Formula; Symmetry; Case; Functional; Remark; E_surf [J m⁻²]
MoCoB(013); Pnma; non-spin-polarized; DFT (r2SCAN); -; 3.5
CaAg₃Ga₂(110); Cmmm; -; DFT (r2SCAN); -; 0.8
cesium silver antimony chloride double perovskite(110); Fm3̄m; -; r2SCAN+rVV10; -; 0.3
Tl₂Ru₂O₇ pyrochlore(111); -; -; DFT (r2SCAN); -; 1.0
Sn₂MoO₆(010); Cmmm; -; DFT (r2SCAN); -; 1.1
GdMgSn(110); I4/mmm; -; DFT (r2SCAN); -; 1.0
LiMn₂Ni₉(100); P4/mmm; -; DFT (r2SCAN); -; 2.3
Tb2TeS2; Immm; (010) surface; DFT (r2SCAN); -; 0.4
thallium gallium telluride (TlGaTe₂); I4/mcm; (110) surface plane; r2SCAN+rVV10; may be polar; 0.6
CaCuIn₂(170); Cmcm; -; DFT (r2SCAN); -; 0.8
V₆C₂N(0001); P3̄1m; -; DFT (r2SCAN); -; 3.4
TiTaN₂(001); P4/mmm; -; DFT (r2SCAN); -; 1.5
Sc₆In₂N(110); Fm3̄m; -; DFT (r2SCAN); -; 1.5
BaIn₂As₂(110); P2/m; -; DFT (r2SCAN); -; 0.6
Ba₂CoO₃(110); Immm; -; r2SCAN+rVV10; -; 0.8
Na₈BeAl₄Si₇O₂₄Cl₂(110); P4̄; -; DFT (r2SCAN); perhaps lowered by a distortion; 1.3